DFT results

ZnInPTe (space group R3m) by MACE-MPA-0+D3(BJ) (machine-learned potential) => cell volume per atom 27.0 Å³ per atom
TiIr7 (space group Fm-3m), -2% biaxial strain in the (001) plane by HISS+SOC => cell volume per atom 13.6 Å³ per atom
ordered Cd0.75Hg0.25TlCl (space group No. 121), ε_biax = +1.2% in the (001) plane by PBEsol => calculated band gap E_g 0.00 eV
LaMnSi (space group P4/nmm) by SevenNet-0 (machine-learned potential) => heat of formation -0.52 eV atom⁻¹